First-principles data

optB88-vdW//rev-vdW-DF2 predicts that SiCl$_{4}$ adsorbed on the Si-terminated (111) face of NiSi$_{2}$ after preadsorption of 7.8 CO species per nm² (1.15 nm² surface supercell) (remark: the same calculation in rev-vdW-DF2 missed its lab check on clean surfaces; an adsorbed state may be short-lived; the layer has a lower arrangement that the search missed; the layer is metastable) has an energy of adsorption (negative = exothermic) of -0.67 eV and a change in E$_{ads}$ with respect to the pristine surface (positive = less strongly bound) of -0.15 eV.

DD-PBE0 on HSE06 geometries predicts that a Ga$_{\mathrm{Zr}}$-Ga$_{\mathrm{Zr}}$ pair in baddeleyite (zirconium(IV) oxide) (charge -1, spin 1/2, about C1 symmetry, nucleus: O with 1 Ga at 1.91 Å and 2 Zr at 2.10 to 2.13 Å, 2.77 Å from the atom with the most spin) (remark: this charge is never the stable one) has an isotropic hyperfine interaction with the oxygen-17 nucleus of -2.94 MHz, an anisotropic ¹⁷O hyperfine coupling constant b (A∥ = a + 2b) of -3.48 MHz, an oxygen-17 quadrupole coupling constant (QCC) of -3.46 MHz and a Voronoi atomic spin population ρ of 0.017 electrons.

HSE06 on r²SCAN+rVV10 geometries gives the O vacancy paired with Al replacing Hf at a head-to-tail 90° domain wall parallel to (011) in the ferroelectric o-phase (Pca21) of HfO$_{2}$ (a twin that exchanges b and c, by the operation (a,c,b), charge +1, defect at (0.5, 0, 0.5) and (0.25, -0.25, 0.75) of the non-polar parent's cell, 3-fold O site, one defect per 74 Å² of wall) (remark: not checked against measurements; the periodic cell distorts the wall's potential step; the wall slides freely from some places; uncorrected for its images' field, which can attract the wall) an energy of attraction between the defect and the domain wall (negative if they repel) of 0.419 eV.

DFT (r2SCAN) gives an O atom (bonded to 1 In and 2 Ga at 1.80 to 2.22 Å) in amorphous In-Ga oxide (In:Ga = 1:2) (defect-free, quenched sample 8) (remark: such values missed their lab check; a learned potential made the glass) an electric quadrupole coupling constant C_Q of the O-17 nucleus of 4.29 MHz and an EFG asymmetry parameter η of 0.76.

rev-vdW-DF2 predicts that the band of the antisymmetric Al-N stretch of N bonded to two Al and two C (mixed with the skeletal bend at N bonded to two Al and two C; one mode per cell) at the reacting site before the step SiMe3* → SiMe2* + Me* (earlier: SiMe3(NMe2) dissociates at its bond to NMe2) on bare Al(111) (1.1 nm² cell) (remark: not checked against measurements) has an I$_{IR}$ per cell (E ⊥ surface) of 0.9 km/mol.

HISS gives substitutional Si on an Ga site near the amorphous SiO$_{2}$/amorphous InGaZnO$_{4}$ interface (6.2 Å into the amorphous InGaZnO4 from interface 2, at a site bonded to 5 O, Fermi level at the VBM of amorphous InGaZnO4, against Si and α-Ga) (remark: one site in one model; not converged with the cell's size; a hybrid's energy for a metal is a doubtful reference; not checked against measurements) a ΔH$_{f}$ (q = +1) of -5.51 eV.

r²SCAN+rVV10//rev-vdW-DF2 predicts that CH$_{2}$N* dissociation to HCN* + H* on the CoSi$_{2}$(110) surface exposing both Co and Si (remark: not checked against measurements) has a reaction energy with each species adsorbed separately of 0.16 eV.

BEEF-vdW on rev-vdW-DF2 geometries predicts that an ordered monolayer of the thiol C18H38S (R-SH → RS* + ½ H2, R = octadecyl) on bare Co(0001) surface (packing density 4.76 molecules/nm², 1 per supercell) (remark: not checked against measurements) has a monolayer formation energy per molecule from the uncoated substrate and the vapor (negative values favorable) of -2.15 eV and a bare-surface work function Φ$_{0}$ of 5.13 eV.

r²SCAN molecular dynamics predicts that the recoil ejection of Cl from the surface of initially bare TiN(100), with N replaced by 3 Cl at 2.8 per nm² (Cl atom 1.02 Å below the topmost atom, with 3 Cl-Ti bonds to the surface, recoil along the outward surface normal, 0.71 nm² cell, 0 K) (remark: not checked against measurements; the fragment may still share charge with the slab where its flight was stopped) has a recoil energy at the ejection threshold of 5.09 eV and a recoil-threshold to frozen-atom-removal energy ratio of 1.05.

r²SCAN on HSE06 geometries gives Mg on Ga's site next to Zn on Ga's site in beta-Ga2O3 (C2/m) (charge -1, spin 1/2, on the Ga site with 4 O at a mean 1.84 Å and the Ga site with 6 O at a mean 2.00 Å, about C1 symmetry, nucleus: O with 3 Ga at 1.86 to 1.99 Å, 2.53 Å from the atom with the most spin) an oxygen-17 quadrupole coupling constant (QCC) of 3.04 MHz and a Voronoi atomic spin population ρ of 0.149 electrons.

r²SCAN+rVV10 gives the band of the symmetric C-H stretch of CH3 bonded to Si (3 modes per cell) at the reacting site before the step O-SiMe3* + AlMe3 → O-AlMe2* + SiMe4 (earlier: SiMe3(NMe2) binds at O-H and loses NMe2 as HNMe2) on hydroxylated alpha-Al$_{2}$O$_{3}$ (0001) carrying 15.3 × 10¹⁴ bridging OH/cm² (1.4 nm² supercell) (remark: not checked against measurements) an I$_{IR}$ per cell (E ⊥ surface) of 2.7 km/mol.

DFT (PBEsol) gives the band of the Hf-Cl stretch of Cl bonded to Hf (one mode per cell) at the reacting site after the step HfCl4 → HfCl3* + Cl* on bare (110) facet of InP (1.5 nm² supercell) (remark: the product may have lower forms) an avg. bond length (stretching bonds) of 2.280 Å.